ordered Sn0.25Ge0.75Te (#160) was studied in r2SCAN+rVV10, where its calculated band gap equals 0.1 eV.

A configurationally random alloy of SnxSi1−xSe2 (x = 0.879) (#164) was studied in HSE, where its calculated band gap equals 1.2 eV.

Within HSE, a configurationally random alloy of Ta2V0.5Cr0.5O6 (#136) is found to have a calculated band gap of 1.2 eV.

Within HSE, a configurationally random alloy of Ba3Mn0.5V1.5O8 (#166) is found to have a calculated band gap of 3.8 eV.

Within HSE, a random alloy of Cu0.125Ag0.875AlTe2 (I-42d) is found to have a calculated band gap of 2.1 eV.

A random alloy of Ni0.083Cu0.917Nb2O6 (Pbcn) was studied in HSE, where its calculated band gap equals 3.4 eV.

SrIrGe (#129) was studied in r2SCAN+rVV10, where its calculated band gap equals 0.0 eV.

A configurationally random alloy of Bi2Te2Se0.133S0.867 (#166) was studied in HSE, where its calculated band gap equals 0.8 eV.

Within HSE, a configurationally random alloy of GexSn1−xSe (x = 0.625) (#62) is found to have a calculated band gap of 1.3 eV.

Within HSE, a random alloy of Pt0.857Po0.143S2 (P-3m1) is found to have a calculated band gap of 1.3 eV.

Within HSE, a configurationally random alloy of GdGaxSc1−xO3 (x = 0.875) (#62) is found to have a calculated band gap of 5.9 eV.

A configurationally random alloy of ZnxMg1−xO (x = 0.933) (#186) was studied in HSE, where its calculated band gap equals 2.7 eV.

Within HSE, a configurationally random alloy of Y2Mo0.25Ti1.75O7 (#227) is found to have a calculated band gap of 1.8 eV.

Within HSE, a configurationally random alloy of In2.5Ga4.5Te10 (#155) is found to have a calculated band gap of 1.7 eV.

Within HSE, a configurationally random alloy of MgxCr1−xS (x = 0.938) (#225) is found to have a calculated band gap of 2.3 eV.

Within HSE, a random alloy of Zn0.375Mg0.625GeP2 (I-42d) is found to have a calculated band gap of 2.1 eV.